Simulation summary

I41md NbP(001) on Fm-3m CaO(100) by r2SCAN+rVV10 with HSE06 band edges (remark: this method failed a lab check: a barrier's change between two metals on one substrate) -> φBn 1.62 eV, φBp 3.69 eV
rock-salt HfC in Fm-3m by r2SCAN+rVV10 -> cell volume per atom 12.4 A^3/atom
Mg2Ir2B in Immm, orthorhombic by r²SCAN -> magnetic moment per atom 0.00 μB per atom
tungsten carbide (10-11) (P-6m2) on Fe3Al2Si4 (001) (Cmcm) by r2SCAN+rVV10 -> work of separation 4.27 J/m2, shortest nearest-neighbor distance across the interface 1.96 Å, contact potential 0.174 eV
monolayer molybdenum ditelluride contacted by ruthenium aluminide (110) by r2SCAN+rVV10 -> unrelaxed separation energy per unit area 1.65 J/m2, interlayer distance 2.58 Å, work function Φ of the contact 4.85 eV, change in vacuum level upon adsorption of the 2D material -0.563 eV
P63mc AlN(10-10) on C2/c Nb2O5(001), fit 2 by r2SCAN+rVV10 with HSE06 band edges -> valence-band offset (film minus the substrate) 1.97 eV, conduction-band offset (film minus the substrate) 3.51 eV
film of potassium fluoride (100) (Fm-3m) on lanthanum hafnate (110) (Fd-3m) by r2SCAN+rVV10 with HSE06 band edges -> valence-band offset (film minus the substrate) -2.13 eV, conduction-band offset (film minus the substrate) 0.367 eV
Mn5Ge3 (0001) (P63/mcm) on tin disulfide (0001) (P-3m1) by r2SCAN+rVV10 (remark: this method failed a lab check: work of separation) -> work of separation 1.65 J/m2
BiClTe/platinum diselenide bilayer by r2SCAN+rVV10 with HSE06 band edges -> conduction-band offset (top layer minus the bottom layer) -0.371 eV
Fm-3m Ir(100) on I4/mmm HfH2(101) by r2SCAN+rVV10 -> work of separation 4.93 J/m2, shortest nearest-neighbor distance across the interface 2.64 Å, contact potential 1.96 eV
indium (101) (I4/mmm) on zinc oxide (0001)A (P63mc) by r2SCAN+rVV10 (remark: this method failed a lab check: work of separation) -> work of separation 1.55 J/m2
titanium aluminide (001) (P4/mmm) deposited on lithium antimonide (111) (Fm-3m), coincidence cell 3 by r2SCAN+rVV10 with HSE06 band edges (remark: this method failed a lab check: a barrier's change between two metals on one substrate) -> φBn -0.00147 eV, φBp 1.03 eV